{"formula": "dissociation of adsorbed ScBr3 into adsorbed ScBr2 and Br on CH3-precovered Al/Sc-terminated Al3Sc(111) (8.6 CH3/nm²)", "case": "supercell area of 1.16 nm²", "xc": "rev-vdW-DF2", "remark": "this method missed its lab check on clean surfaces' barriers; the layer rearranges into a higher form than its reference, and a lower one may exist; the barrier may be too high, as the path starts above the reactants' lowest state; the saddle has no imaginary mode on a rigid slab", "activation energy from the adsorbed reactant [eV]": 1.79}
{"formula": "Si2H6* dissociation to SiH3SiH2* and H* on NiSi(010) with mixed Ni/Si termination (indexed with b < a < c)", "xc": "optB88-vdW//rev-vdW-DF2", "remark": "the same calculation in rev-vdW-DF2 missed its lab check; an adsorbate has partly split; further bonds break past the saddle", "activation energy from the adsorbed reactant [eV]": 0.26}
{"formula": "adsorbed CH2NH2 splitting into adsorbed CH2 and NH2 on θ-CuAl2(101) (Al/Cu-terminated)", "xc": "RPBE//rev-vdW-DF2", "activation energy from the adsorbed reactant [eV]": 1.26}
{"formula": "reaction Sc(Me-amd)Cp2* → Sc(cyclo[CCHCHCHCH])(Me-amd)(Cp)* + H* on Sc/Si-terminated ScSi(010) (axes c < a < b)", "case": "Me-amd: N,N'-dimethylacetamidinate", "xc": "RPBE//rev-vdW-DF2", "remark": "an adsorbate's ring lies on the surface, and has nearly left its metal", "activation energy from the adsorbed reactant [eV]": 0.95}
{"formula": "CH3CH(CH3)OH(ads) → CH3C(CH3)OH(ads) + H(ads) on Me-amd-precovered (2.5 nm⁻²) Ir(111)", "case": "1.61 nm² cell, Me-amd: N,N'-dimethylacetamidinate", "xc": "RPBE//rev-vdW-DF2", "remark": "the reactant is unbound in this method, so this means little", "activation energy from the adsorbed reactant [eV]": 1.59}
{"formula": "the reaction H2* → 2 H* on Si-terminated TaSi2(10-12) precovered with 5.2 Cl per nm²", "case": "1.53 nm² cell", "xc": "RPBE//rev-vdW-DF2", "activation energy from the adsorbed reactant [eV]": 0.22, "transition-state energy relative to the separately adsorbed products [eV]": 0.63, "transition-state level on the energy profile, with the gas-phase reactant as zero [eV]": 0.23}
{"formula": "elementary step Si2Cl6* → SiCl2SiCl3* + Cl* on the P-precovered (10.2 per nm²) Si-terminated IrSi(011) surface, axes b < a < c", "case": "supercell area of 1.57 nm²", "xc": "r2SCAN+rVV10//rev-vdW-DF2", "remark": "the same calculation in rev-vdW-DF2 missed its lab check on clean surfaces' barriers; the saddle has no imaginary mode on a rigid slab; DFT didn't follow the whole path", "activation energy from the adsorbed reactant [eV]": 0.74, "transition-state level on the energy profile, with the gas-phase reactant as zero [eV]": 0.12}
{"formula": "Si2Cl6* → 2 SiCl3* on Si-terminated tetragonal MoSi2(112) with 4.8 Br/nm² preadsorbed", "case": "supercell area of 1.24 nm²", "xc": "optB88-vdW//rev-vdW-DF2", "remark": "the same calculation in rev-vdW-DF2 missed its lab check on clean surfaces' barriers; the surface itself rearranges; the layer rearranges into a higher form than its reference, and a lower one may exist; the barrier may be too low, as DFT didn't follow the whole path; DFT didn't follow the whole path", "activation energy from the adsorbed reactant [eV]": 2.23, "transition-state level on the energy profile, with the gas-phase reactant as zero [eV]": 1.68}
{"formula": "reaction AlH3(N(CH3)3)* → AlH3* + N(CH3)3* on Mo(110) precovered with 2.9 (CH3)3CN per nm²", "case": "supercell area of 1.75 nm²", "xc": "RPBE//rev-vdW-DF2", "remark": "it may split as it lands; only an estimate, as no saddle converged", "activation energy from the adsorbed reactant [eV]": 0.86}
{"formula": "reaction SiH* → H* + Si* on Si-terminated Mo3Si(110) precovered with 8.9 C per nm²", "case": "supercell area of 1.35 nm²", "xc": "RPBE//rev-vdW-DF2", "remark": "the surface itself rearranges; the layer rearranges into a higher form than its reference, and a lower one may exist; the barrier may be far too high, as the path may not begin at the reactant's lowest pose; may include a further rebuilding of the surface", "activation energy from the adsorbed reactant [eV]": 0.92}
{"formula": "AlI2* → AlI* + I* step on Al-terminated D0₂₃-ZrAl3(110)", "xc": "rev-vdW-DF2", "remark": "this method missed its lab check", "activation energy from the adsorbed reactant [eV]": 0.16}
{"formula": "reaction Pt(CH3)3(Cp)* → Pt(CH3)3* + (Cp)* on Si-terminated PtSi(011) (axes b < a < c) precovered with 3.8 CH3 per nm²", "case": "supercell area of 1.58 nm²", "xc": "optB88-vdW//rev-vdW-DF2", "remark": "the same calculation in rev-vdW-DF2 missed its lab check on clean surfaces' barriers; the barrier may be too high, as the path starts above the reactants' lowest state; the saddle has no imaginary mode on a rigid slab; further bonds break past the saddle", "activation energy from the adsorbed reactant [eV]": 1.12, "transition-state level on the energy profile, with the gas-phase reactant as zero [eV]": -0.66}
{"formula": "elementary step HCHO* + * → HCO* + H* on Mo5Si3(110) with Si termination", "xc": "rev-vdW-DF2", "remark": "this method missed its lab check", "activation energy from the adsorbed reactant [eV]": 0.92, "transition-state level on the energy profile, with the gas-phase reactant as zero [eV]": -1.00}
{"formula": "reaction Ni(tmeda)* → Ni(CH3N(CH3)CH2CHN(CH3)CH3)* + H* on Al-terminated NiAl(100)", "case": "tmeda: tetramethylethylenediamine", "xc": "optB88-vdW//rev-vdW-DF2", "remark": "the same calculation in rev-vdW-DF2 missed its lab check; the barrier may be too low, as DFT didn't follow the whole path", "activation energy from the adsorbed reactant [eV]": 1.19}
{"formula": "H loss from cyclo[CH2CH2CH2CH2CH]* to the surface, giving cyclo[CH2CH2CH2CHCH]* + H*, on Rh(100)", "xc": "optB88-vdW//rev-vdW-DF2", "remark": "the same calculation in rev-vdW-DF2 missed its lab check", "activation energy from the adsorbed reactant [eV]": 0.27}
{"formula": "the reaction HCOOH* → COOH* + H* on Ru(10-15) precovered with 1.2 dmbd per nm²", "case": "1.69 nm² cell, dmbd: 2,3-dimethylbutadiene", "xc": "optB88-vdW//rev-vdW-DF2", "remark": "the same calculation in rev-vdW-DF2 missed its lab check on clean surfaces' barriers; an adsorbed state may be short-lived", "activation energy from the adsorbed reactant [eV]": 0.45}